formula  space group  method  E_g,dir − E_g (HSE06+SOC) [eV]  SOC-induced band gap narrowing (HSE06) [eV]
Cs2I6LiSc  Fm-3m, cubic  HSE06 with spin-orbit coupling  0.00  0.22